First-principles data

Formula  Symmetry  Method  Result
tetragonal hafnium zirconium titanium nitride (HfZr₂TiN₄)  P4mm  DFT-PBEsol  C33 593.7 GPa; C44 130.5 GPa; Hill-averaged Poisson ratio 0.247; polycrystalline longitudinal sound velocity 7.574 km/s; transverse acoustic velocity v_T in polycrystalline form 4.391 km/s; θ_D from the mean sound velocity 649.1 K
rhombohedral silver zirconium chloride (Ag₂ZrCl₆)  R3̄  DFT-PBEsol  C33 32.02 GPa; C44 6.98 GPa; Hill-averaged Poisson ratio 0.319; polycrystalline longitudinal sound velocity 2.422 km/s; transverse acoustic velocity v_T in polycrystalline form 1.248 km/s; θ_D from the mean sound velocity 143.5 K
tetragonal RuPb₂ intermetallic  I4/mcm  DFT-PBEsol  C33 158.2 GPa; C44 43.10 GPa; maximum phonon frequency at Γ (simulation cell) 180.2 cm⁻¹; Hill-averaged Poisson ratio 0.310; polycrystalline longitudinal sound velocity 3.556 km/s; transverse acoustic velocity v_T in polycrystalline form 1.866 km/s
Cu3VSTe3  R3m  DFT-PBEsol  C33 60.22 GPa; C44 21.84 GPa; maximum phonon frequency at Γ (simulation cell) 415.6 cm⁻¹; Hill-averaged Poisson ratio 0.257; polycrystalline longitudinal sound velocity 3.492 km/s; transverse acoustic velocity v_T in polycrystalline form 1.997 km/s
tetragonal cesium zinc tin selenide (Cs₂ZnSnSe₄)  I4̄2m  DFT (r2SCAN)  C33 81.70 GPa; C44 9.90 GPa; Hill-averaged Poisson ratio 0.264; polycrystalline longitudinal sound velocity 2.798 km/s; transverse acoustic velocity v_T in polycrystalline form 1.584 km/s; θ_D from the mean sound velocity 163.9 K
rhombohedral Zr₂V₃Al intermetallic  R3̄m  vdW-DF-cx  C33 239.8 GPa; C44 50.85 GPa; Hill-averaged Poisson ratio 0.359
trigonal C₃In₂N₃Ti₈  P3̄m1  hybrid DFT (HSE06)  C33 354.1 GPa; C44 135.2 GPa; Hill-averaged Poisson ratio 0.203
BaAuIn2Si  I4mm  DFT-PBEsol  C33 103.5 GPa; C44 38.90 GPa; Hill-averaged Poisson ratio 0.296; polycrystalline longitudinal sound velocity 3.546 km/s; transverse acoustic velocity v_T in polycrystalline form 1.908 km/s; θ_D from the mean sound velocity 218.6 K